Simulation summary

PET-OMat-S (machine-learned potential) predicts that a (0001)-oriented surface of hcp Rh (P6$_{3}$/mmc, #194) (6.5 Å film) has a surface energy per unit area of 2.05 J/m^2. PBE predicts that a (001)-oriented surface of monoclinic bismuth antimonide BiSb (P2/c, #13) (9.6 Å film) (remark: doubtful: it includes the strain energy of another functional's geometry) has a surface energy per unit area of 0.30 J/m^2. PBEsol predicts that a (010)-oriented surface of monoclinic AlInPAs (Cc, #9) (8.2 Å film) has a surface energy per unit area of 0.73 J/m^2. MACE-MPA-0 (machine-learned potential) predicts that a (010)-oriented surface of monoclinic gallium aluminum antimonide Ga$_{3}$AlSb$_{4}$ (Cm, #8) (6.5 Å film) has a surface energy per unit area of 0.44 J/m^2. PBEsol predicts that a (100)-oriented surface of monoclinic magnesium zinc oxide MgZn$_{2}$O$_{3}$ (C2, #5) (4.8 Å film) has a surface energy per unit area of 1.25 J/m^2. PBEsol predicts that the (110) surface of MgCd (Pmma) (4.1 Å film) (remark: doubtful: it includes the strain energy of another functional's geometry) has a surface energy per unit area of 0.83 J/m^2. SevenNet-0 (machine-learned potential) predicts that a (010)-oriented surface of orthorhombic tantalum oxide Ta$_{2}$O$_{5}$ (Pmmn, #59) (13.0 Å film) has a surface energy per unit area of 0.61 J/m^2. r2SCAN predicts that a (101)-oriented surface of C16 NiZr$_{2}$ (4.1 Å film) (remark: doubtful: it includes the strain energy of another functional's geometry) has a surface energy per unit area of 1.81 J/m^2. Measurements on SrF2 (fluorite, Fm-3m) find a surface energy of 0.356 J/m² (controlled cleavage). PBEsol gives a (311)-oriented surface of strontiofluorite (SrF$_{2}$) (10.6 Å film) a surface energy per unit area of 1.01 J/m^2. r2SCAN+rVV10 predicts that a (11$\bar{2}$0)-oriented surface of trigonal tantalum tungsten carbide TaWC (P3m1, #156) (9.2 Å film) has a surface energy per unit area of 4.02 J/m^2. Measurements on Cu (Fm-3m) find a mean surface energy of 1.7 J/m² (approximate, solid-vapour). PBE gives a (311)-oriented surface of Cu (4.3 Å film) (remark: doubtful: it includes the strain energy of another functional's geometry) a surface energy per unit area of 2.02 J/m^2. PBE predicts that a (10$\bar{1}$0)-oriented surface of wurtzite HgTe (16.0 Å film) has a surface energy per unit area of 0.10 J/m^2. revPBE gives the (0001) surface of Mn3Pt (P63/mmc) (4.0 Å film) (remark: doubtful: it includes the strain energy of another functional's geometry) a surface energy per unit area of 2.52 J/m^2. PBE predicts that a (001)-oriented surface of pyrite-type PdSe$_{2}$ (12.5 Å film) has a surface energy per unit area of 0.21 J/m^2. WC predicts that a (001)-oriented surface of orthorhombic Ca-Ag compound CaAg (Cmcm, #63) (9.4 Å film) (remark: doubtful: it includes the strain energy of another functional's geometry) has a surface energy per unit area of 0.79 J/m^2. MACE-MPA-0 (machine-learned potential) gives the (010) surface of PtPdSi (C2/m) (3.9 Å film) (remark: doubtful) a surface energy per unit area of 1.27 J/m^2. r2SCAN gives a (10$\bar{1}$0)-oriented surface of hexagonal Th-Rh-Ga compound ThRhGa (P$\bar{6}$2m, #189) (12.3 Å film) a surface energy per unit area of 1.51 J/m^2. PBE predicts that a (100)-oriented surface of tetragonal strontium silver aluminum antimonide SrAg$_{2}$AlSb (I4mm, #107) (6.7 Å film) (remark: doubtful: it includes the strain energy of another functional's geometry) has a surface energy per unit area of 0.84 J/m^2. PBE predicts that a (0001)-oriented surface of hexagonal MoSi$_{2}$ (4.4 Å film) (remark: doubtful: it includes the strain energy of another functional's geometry) has a surface energy per unit area of 2.05 J/m^2. PBEsol predicts that a (110)-oriented surface of tetragonal Ru-Rh-Co-Al compound RuRh$_{2}$CoAl$_{4}$ (P4mm, #99) (10.4 Å film) has a surface energy per unit area of 2.34 J/m^2. PBEsol predicts that a (010)-oriented surface of orthorhombic osmium selenide OsSe$_{2}$ (Pnnm, #58) (11.9 Å film) has a surface energy per unit area of 1.40 J/m^2. PBE+rVV10L gives a (001)-oriented surface of orthorhombic zirconium silicide ZrSi$_{2}$ (Cmcm, #63) (5.5 Å film) (remark: doubtful: it includes the strain energy of another functional's geometry) a surface energy per unit area of 1.85 J/m^2. PBEsol predicts that the (010) surface of MgSnO2 (P21/m) (5.3 Å film) has a surface energy per unit area of 0.87 J/m^2. PBE gives a (100)-oriented surface of tetragonal titanium tin oxide TiSnO$_{4}$ (I$\bar{4}$m2, #119) (5.7 Å film) (remark: doubtful: it includes the strain energy of another functional's geometry) a surface energy per unit area of 0.69 J/m^2.